Calculated properties

At the rev-vdW-DF2 level, Cd4AsPAt2 (space group I-4, tetragonal) (remark: doubtful: it includes the strain energy of another functional's geometry) shows a ΔH_mix relative to Cd2PAt (I-42d) and Cd2AsAt (I-42d) of 0.810 meV atom⁻¹.